We ran HSE06 on ZnInGaSe4 in #82 (remark: doubtful: it includes the strain energy of another functional's geometry) and found that its mixing energy relative to ZnIn2Se4 and ZnGa2Se4 in the I-42m structure is -1.388 meV atom⁻¹.